Simulation summary

We ran PBEsol+DMFT on a Sc substitutional on Ba in 2H-BaNiO3 (substituted fraction x = 1/6) and found that its largest lasting moment of a d shell in the paramagnet is 0.967 μB and its largest instantaneous moment of a d shell is 1.334 μB. We ran PBEsol+DMFT on the (101) surface of Fe6Co [I4/mmm] (8.3 Å film) and found that its largest lasting moment of a d shell in the paramagnet is 2.696 μB and its largest instantaneous moment of a d shell is 2.864 μB. We ran PBEsol+DMFT on a neutral Nb monovacancy (site 1 of 2) in trigonal HfNb2VN4 [P3m1] (32 atoms per supercell) and found that its largest lasting moment of a d shell in the paramagnet is 0.212 μB and its largest instantaneous moment of a d shell is 1.729 μB. When tetragonal Zr4RuPd [P4/mmm] is calculated with PBEsol+DMFT, the largest lasting moment of a d shell in the paramagnet is 0.083 μB and the largest instantaneous moment of a d shell is 1.476 μB. When rhombohedral Ti3NiS6 [R-3] is calculated with PBEsol+DMFT, the largest lasting moment of a d shell in the paramagnet is 0.309 μB, the largest instantaneous moment of a d shell is 1.502 μB and the mass enhancement of the quasiparticles is 1.450. When P substituting for O (site 3 of 3) in NaCr3O8 [C2/m] (1 in 24) is calculated with PBEsol+DMFT, the largest lasting moment of a d shell in the paramagnet is 2.862 μB and the largest instantaneous moment of a d shell is 3.093 μB. When a Sb substitutional on Ga in Heusler Co2MnGa [Fm-3m] (substituted fraction x = 1/8) is calculated with PBEsol+DMFT, the largest lasting moment of a d shell in the paramagnet is 3.368 μB and the largest instantaneous moment of a d shell is 3.561 μB. We ran PBEsol+DMFT on CuCoAs [P4/nmm] and found that its largest lasting moment of a d shell in the paramagnet is 0.235 μB and its largest instantaneous moment of a d shell is 1.403 μB. We ran PBEsol+DMFT on cubic MnCo2Al [Fm-3m] and found that its largest lasting moment of a d shell in the paramagnet is 3.189 μB and its largest instantaneous moment of a d shell is 3.422 μB. When a Sn substitutional on In in trigonal La3RhPt2In3 [P31m] (substituted fraction x = 1/9) is calculated with PBEsol+DMFT, the largest lasting moment of a d shell in the paramagnet is 0.059 μB and the largest instantaneous moment of a d shell is 1.159 μB. We ran PBEsol+DMFT on monoclinic Ti2ZnAl2Ga [P2/m] and found that its largest lasting moment of a d shell in the paramagnet is 0.132 μB, its largest instantaneous moment of a d shell is 1.653 μB and its mass enhancement of the quasiparticles is 1.148. We ran PBEsol+DMFT on hexagonal TiNb3S6 [P6_322] and found that its largest lasting moment of a d shell in the paramagnet is 0.992 μB and its largest instantaneous moment of a d shell is 1.662 μB. When Ti2GaSi2 [C2/m] is calculated with PBEsol+DMFT, the largest lasting moment of a d shell in the paramagnet is 0.098 μB, the largest instantaneous moment of a d shell is 1.646 μB and the mass enhancement of the quasiparticles is 1.153. When a Hf substitutional on Sc in rhombohedral ScCrS3 [R-3] (substituted fraction x = 1/6) is calculated with PBEsol+DMFT, the largest lasting moment of a d shell in the paramagnet is 3.264 μB and the largest instantaneous moment of a d shell is 3.460 μB. When tetragonal TiMnAl2(110) [P4/mmm] (3.9 Å slab) is calculated with PBEsol+DMFT, the largest lasting moment of a d shell in the paramagnet is 3.513 μB and the largest instantaneous moment of a d shell is 3.646 μB. We ran PBEsol+DMFT on Ti5Co3 [P4/mmm] and found that its largest lasting moment of a d shell in the paramagnet is 0.309 μB and its largest instantaneous moment of a d shell is 1.649 μB. When rhombohedral LiCrSe2 [R-3m] is calculated with PBEsol+DMFT, the largest lasting moment of a d shell in the paramagnet is 3.225 μB and the largest instantaneous moment of a d shell is 3.420 μB. We ran PBEsol+DMFT on orthorhombic Mg2MnSe3(100) [Imm2] (8.4 Å slab) (remark: not the ground state) and found that its largest lasting moment of a d shell in the paramagnet is 4.832 μB and its largest instantaneous moment of a d shell is 4.849 μB. When Ag substituting for Ni in Tb2NiAs2 [P63/mmc] (1 in 6) is calculated with PBEsol+DMFT, the largest lasting moment of a d shell in the paramagnet is 0.043 μB and the largest instantaneous moment of a d shell is 0.968 μB. We ran PBEsol+DMFT on a N substitutional on O (site 3 of 4) in triclinic TiVO4 [P-1] (substituted fraction x = 1/24) and found that its largest lasting moment of a d shell in the paramagnet is 0.992 μB and its largest instantaneous moment of a d shell is 1.602 μB. We ran PBEsol+DMFT on a neutral W vacancy in NbW2Mo3 [Cmmm] (36-atom cell) and found that its largest lasting moment of a d shell in the paramagnet is 0.094 μB and its largest instantaneous moment of a d shell is 1.766 μB. When a vanadium substitutional on Ta in AlB2-type TaB2 [P6/mmm] (substituted fraction x = 1/8) is calculated with PBEsol+DMFT, the largest lasting moment of a d shell in the paramagnet is 0.315 μB and the largest instantaneous moment of a d shell is 1.857 μB. We ran PBEsol+DMFT on orthorhombic ZrCoCuSi2 [F222] and found that its largest lasting moment of a d shell in the paramagnet is 0.326 μB, its largest instantaneous moment of a d shell is 1.362 μB and its mass enhancement of the quasiparticles is 1.344. We ran PBEsol+DMFT on a Tl substitutional on Al (site 2 of 3) in orthorhombic Y2MnPt3Al4 [C222] (substituted fraction x = 1/12) and found that its largest lasting moment of a d shell in the paramagnet is 3.200 μB and its largest instantaneous moment of a d shell is 3.413 μB. When a neutral He interstitial in BaMnWO6 [P312] (27-atom cell) is calculated with PBEsol+DMFT, the largest lasting moment of a d shell in the paramagnet is 2.946 μB and the largest instantaneous moment of a d shell is 3.149 μB. When a slab model of the (100) surface of Ti2In5 (around 10 Å in thickness) is calculated with PBEsol+DMFT, the largest lasting moment of a d shell in the paramagnet is 0.732 μB, the largest instantaneous moment of a d shell is 1.818 μB and the mass enhancement of the quasiparticles is 1.437. We ran PBEsol+DMFT on the (110) surface of TaNbW2 [Fm-3m] (4.5 Å film) and found that its largest lasting moment of a d shell in the paramagnet is 0.094 μB, its largest instantaneous moment of a d shell is 1.718 μB and its mass enhancement of the quasiparticles is 1.026. When HfZr3VN5 [I4mm] is calculated with PBEsol+DMFT (remark: not the ground state), the largest lasting moment of a d shell in the paramagnet is 2.267 μB and the largest instantaneous moment of a d shell is 2.588 μB. When a neutral Sc-on-Hf antisite defect in orthorhombic Sc3HfCo4 [Pmmm] (32 atoms per supercell) is calculated with PBEsol+DMFT, the largest lasting moment of a d shell in the paramagnet is 0.307 μB and the largest instantaneous moment of a d shell is 1.441 μB. When monoclinic In2MnHf2S6 [C2/m] is calculated with PBEsol+DMFT, the largest lasting moment of a d shell in the paramagnet is 4.730 μB and the largest instantaneous moment of a d shell is 4.759 μB. We ran PBEsol+DMFT on a Cl substitutional on O (site 2 of 2) in trirutile Ta2VO6 (substituted fraction x = 1/24) (remark: not the ground state) and found that its largest lasting moment of a d shell in the paramagnet is 2.923 μB and its largest instantaneous moment of a d shell is 3.034 μB. When monoclinic MoTlOI4 [C2] is calculated with PBEsol+DMFT (remark: not the ground state), the largest lasting moment of a d shell in the paramagnet is 0.917 μB and the largest instantaneous moment of a d shell is 1.794 μB.